Simulation summary

LDA predicts that rhombohedral Sb [R-3m] (at 0.5 GPa) (remark: doubtful) has an electronic density of states near the Fermi level (within about 0.2 eV) of 0.070 states/eV per atom. PBE gives CuAl [Pm-3m] (on the lattice of NiAl) an electronic density of states near the Fermi level (within about 0.2 eV) of 0.282 states/eV per atom and a Fermi velocity averaged over the Fermi surface of 8.646 10⁵ m/s. optB88-vdW gives Al4CuPt [#97] (remark: doubtful) an electronic density of states near the Fermi level (within about 0.2 eV) of 0.411 states/eV per atom. r²SCAN+rVV10 gives diamond cubic tin (pressurized to 1.5 GPa) an electronic density of states near the Fermi level (within about 0.2 eV) of 0.019 states/eV per atom. WC gives C2TiV [#123] an electronic density of states near the Fermi level (within about 0.2 eV) of 0.411 states/eV per atom and a Fermi velocity averaged over the Fermi surface of 4.439 10⁵ m/s. r2SCAN predicts that rhodium (Rh) [#225] (pressurized to 15 GPa) has an electronic density of states near the Fermi level (within about 0.2 eV) of 1.153 states/eV per atom and a Fermi velocity averaged over the Fermi surface of 6.742 10⁵ m/s. PBE+SOC predicts that AgAl4 [#87] (keeping the CuAl4 lattice) has an electronic density of states near the Fermi level (within about 0.2 eV) of 0.339 states/eV per atom. rSCAN gives Ga2PSb [#156] an electronic density of states near the Fermi level (within about 0.2 eV) of 0.026 states/eV per atom. PBE predicts that C3Hf2Ti [#164] has an electronic density of states near the Fermi level (within about 0.2 eV) of 0.146 states/eV per atom. PBE gives hcp Mg [P63/mmc] an electronic density of states near the Fermi level (within about 0.2 eV) of 0.432 states/eV per atom, a direction-averaged Drude plasma frequency of 7.774 eV, an ab-plane unscreened plasma frequency of 7.597 eV, an intraband plasma frequency ω_p (E ∥ c) of 8.117 eV, a ρ × λ (directional average) of 9.355 10⁻¹⁶ Ω m² and a (ρλ)_ab of 9.639 10⁻¹⁶ Ω m². PBEsol gives LaZn5 [#191] an electronic density of states near the Fermi level (within about 0.2 eV) of 0.399 states/eV per atom. PBEsol gives TiNbCo6 [P-6m2] an electronic density of states near the Fermi level (within about 0.2 eV) of 1.124 states/eV per atom, a G_Hill of 123.1 GPa, a polycrystalline Young's modulus (Hill) of 317.4 GPa, a single-crystal elastic constant C11 of 413.9 GPa, a single-crystal elastic constant C12 of 180.9 GPa and a single-crystal elastic constant C13 of 145.9 GPa.